{"formula": "amorphous InGaZnO4 (cooled at 3 K/ps)", "case": "O atom (neighbours Ga at 1.82 Å (which has 3 O), Ga at 1.89 Å (4 O), Zn at 2.18 Å (4 O); 2.22 Å from the defect) at an O vacancy holding one H (charge 0; as H on metal; the missing O was bonded to 1 In, 1 Ga and 1 Zn; nearest metals Zn at 1.7 Å, In at 2.0 Å, Ga at 2.4 Å, Ga at 3.4 Å and Ga at 3.6 Å)", "xc": "HSE06 on r2SCAN geometries", "remark": "a learned potential made the glass; this form is never the stable one in HSE06", "s-orbital spin population in the atom's PAW sphere [electrons]": 0.004, "p-projected spin density integrated over the atomic PAW sphere [electrons]": 0.076}